First-principles data

Calculations on the CoPt2Ni(11-20) surface (space group R-3m) (film 5.3 angstroms in thickness) with GGA-PBEsol yield a surface energy γ of 2.40 J/m².

Calculations on the Pb2STe(001) surface (space group C2/m) (film 7.2 angstroms in thickness) with HSE06 yield an average distance from each atom to its closest neighbor of 2.882 Å, a slab thickness between the outermost nuclei of 6.092 Å and a separation of the closest pair of atoms of 2.805 Å.

Calculations on a Bi-on-Te substitution (site 1 of 5) in Hf3ZrSe3Te5 (space group P3m1) (on 1 of 20 sublattice sites) with r²SCAN (remark: doubtful: it includes the strain energy of another functional's geometry) yield an energy of substitution of 1.75 eV.

Calculations on SnSb2Te4 (space group R-3m) with HSE06 yield a calculated widest gap in the density of states around EF of 0.528 eV and a calculated ε(lowest unoccupied) − ε(highest occupied) of 0.528 eV.

Calculations on the (010) surface of CoFe2Se4 (space group C2/m) (8.7 Å film) with GGA-PBEsol yield a mean density of states in a window of roughly ±0.2 eV centred on EF of 0.781 states/eV per atom, a spin polarization P close to the Fermi level of -33.94 % and a maximum atom-resolved spin moment of 1.674 Bohr magnetons.

Calculations on ZnCoTe2O6 (space group P2_1/c) with GGA-PBEsol yield a heat of formation of -1.03 eV per atom.

Calculations on a neutral As vacancy (site 4 of 4) in MgPd4As2 (space group P1) (supercell size: 28 atoms) with r²SCAN yield an average nearest-neighbor outward relaxation at the defect site of 0.011 Å and a max. displacement of host atoms of 0.409 Å.

With WC, we obtain for the (010) surface of CoCu3 (space group C2/m) (4.9 Å film) (remark: doubtful) a spin polarization P close to the Fermi level of -61.20 %.

Calculations on the KLi2LuSb2(11-20) surface (space group P-3m1) (film 11.5 angstroms in thickness) with r²SCAN yield a surface energy γ of 0.51 J/m².

Calculations on the (110) surface of SrBiBS4 (space group C2/m) (11.2 Å film) with WC yield a calculated band gap of 1.93 eV.

Calculations on CdHgTe2 (space group P3m1) with optB88-vdW yield a calculated ε(lowest unoccupied) − ε(highest occupied) of 0.000 eV.

Calculations on the scheelite LuVO4(101) surface (film 9.0 angstroms in thickness) with WC yield an EA of 2.88 eV.

With r²SCAN, we obtain for HfMn6Ge6 (space group P6/mmm) an a-axis length of 5.096 Å and a c lattice constant of 8.130 Å.

With r²SCAN, we obtain for a Cd-on-Si substitution in BaSi2 (space group P4_332) (dopant: Cd, 3.12%) an a-axis length of 6.760 Å, an average nearest-neighbor distance at the 3-coordinate dopant site of 2.606 Å and a lattice volume change on a per-atom basis of 0.892 %.

With r²SCAN, we obtain for a neutral Pd vacancy (site 1 of 5) in MgMnPd14 (space group P4/mmm) (32-atom cell) a mean density of states in a window of roughly ±0.4 eV centred on EF of 0.980 states/eV per atom, a spin polarization P close to the Fermi level of -16.93 % and a maximum atom-resolved spin moment of 4.303 Bohr magnetons.

Calculations on Ga2Al2PSb3 (space group Pmm2) with HSE06 yield a heat of formation of -0.31 eV per atom.